First-principles data

RPBE run on Co [Fm-3m], P migration by the interstitial mechanism, ferromagnetic, at the highest saddle for diffusion in three dimensions, P next to 6 Co, host Co displaced off the lattice sites finished: d_min(P-Co) = 1.97 Å, P–vacancy distance (vacancy on the nearest ideal Co site) = 0.89 Å, P hop length = 2.51 Å